Simulation summary

At the PBEsol ΔSCF on r²SCAN+rVV10 geometries level, a Mg atom (bonded to 10 C, and to O of the surface) of intact adsorbed MgCp2 on OH- and NH-covered beta-phase Si₃N₄(0001) (6.0 and 6.0 per nm², respectively) (coverage 0.67 per nm²) (remark: not checked against measurements; the surface is metastable, as it has a lower form) shows a ΔBE of Mg 2p3/2 vs. 10-fold C-coordinated Mg in gas-phase Mg(C5H5)2 of -0.33 eV.